First-principles data

Calculations on La2Cu4GaAl3 (P-4m2) with r²SCAN yield a reflectance at 450 nm of 50 %, a reflectance at 550 nm of 51 %, a reflectance at 633 nm of 53 % and a reflectance at 650 nm of 54 %. Calculations on Y10Al3Sb3 (P-62m) with r²SCAN yield a computed Eg of 0.00 eV. With r²SCAN, we obtain for Y8RuCu2 (C2/m) a plasma energy of 1.89 eV, a Fermi velocity vF (rms) of 2.37 ×10⁵ m/s, a resistivity–mean free path product (ρλ) of 34.3 ×10⁻¹⁶ Ω m², a lowest free-carrier plasma energy of 1.61 eV, a plasma frequency along the direction where it is highest of 2.26 eV and a figure of merit ρλ along the optimal transport axis of 24.1 ×10⁻¹⁶ Ω m². Calculations on C2H5F6N2Sb (P2_1/c) with r2SCAN+rVV10 yield a ⟨V_Bader⟩(Sb) of 8.1 Å^3, a ⟨V_Bader⟩(C) of 8.3 Å^3, a ⟨V_Bader⟩(N) of 15.9 Å^3, a ⟨V_Bader⟩(H) of 3.3 Å^3 and a ⟨V_Bader⟩(F) of 15.5 Å^3.